Calculated properties

Calculations on tetragonal SrCd4Ge3 (P4/mmm, tetragonal) with PBEsol yield a density of states within about 0.2 eV of the Fermi level of 0.236 states/eV per atom, a shear modulus (Hill average) of 17.21 GPa, a Young's modulus (Hill average) of 46.75 GPa, an elastic constant C11 of 67.80 GPa, an elastic constant C12 of 47.44 GPa and an elastic constant C13 of 47.62 GPa.

Calculations on HfGeO4 (Cmmm) with LAK yield a hole mass (harmonic mean over directions) of 1.718 m_e and a median energy of the optical transitions of 10.24 eV.

Calculations on orthorhombic InS (Pnnm, orthorhombic) (+3% uniaxial strain along [100]) with TASK yield a mean electron mass of 0.73 m_e. Experiment gives unstrained InS (orthorhombic, Pnnm) an electron mass of 0.4 m_e.

Calculations on trigonal VTi2Si2C5 (P3m1, trigonal) with PBEsol yield a density of states within about 0.2 eV of the Fermi level of 0.520 states/eV per atom, a largest spin moment on one atom of 0.036 μB and a spin polarisation near the Fermi level of 10.75 %.

Calculations on triclinic C14H14N4O6 (P-1, triclinic) (-1.5% uniaxial strain along [100]) with HSE06+D3(BJ) yield a computed band gap of 3.4 eV.

With PBEsol, we obtain for trigonal Ba2SrSb2 (P-3m1, trigonal) a computed smallest direct gap of 0.576 eV.

With SevenNet-0 (machine-learned potential), we obtain for AlCo5Ni4 (P3m1) a lowest optical phonon at the zone centre (negative if imaginary) of 44.55 cm⁻¹.

With r2SCAN, we obtain for tetragonal CoCu4Ag4 (I4/mmm, tetragonal) (remark: not the ground state) a density of 9.655 g/cm³, a mean distance to the nearest neighbour of 2.626 Å, a lattice constant a of 8.198 Å, a lattice constant c of 3.811 Å and a mean distance from the Co site to its 12 nearest neighbours of 2.756 Å.

Calculations on C4H24Cl2N8NiO8Te4 (P-1) with revPBE0 yield a net moment of 0.0 μB/atom.

Calculations on rhombohedral Nb2AuAl3 (R-3m, rhombohedral) with r2SCAN yield an energy of formation of -0.5 eV/atom.

With PET-MAD-S 1.6 (machine-learned potential), we obtain for trigonal Cd2Zn6S5Te3 (P3m1, trigonal) a shear modulus (Hill average) of 24.00 GPa, a Young's modulus (Hill average) of 63.16 GPa, an elastic constant C11 of 88.38 GPa, an elastic constant C12 of 41.49 GPa, an elastic constant C13 of 35.75 GPa and an elastic constant C33 of 112.6 GPa.

With PBEsol+DMFT, we obtain for Ni2PbGa2 (P63/mmc) (on the lattice of Pt2PbGa2) a largest lasting moment of a d shell in the paramagnet of 0.062 μB, a largest instantaneous moment of a d shell of 0.991 μB and a mass enhancement of the quasiparticles of 1.233.